When an In atom (bonded to 6 O; 3.82 Å from the defect) at an O vacancy holding one H (charge +1; as H on metal; the missing O was bonded to 1 In, 1 Ga and 1 Zn; nearest metals Ga at 1.8 Å, Zn at 2.0 Å, In at 2.2 Å, In at 3.3 Å and In at 3.7 Å) in amorphous oxide with a metal composition of In:Ga:Zn = 10:1:1 is calculated with HSE06 on r²SCAN geometries (remark: such values missed their lab check, which had only other elements; a learned potential made the glass; the structure isn't a minimum in HSE06), the ¹¹⁵In NMR quadrupolar coupling parameter C_Q is 302 MHz.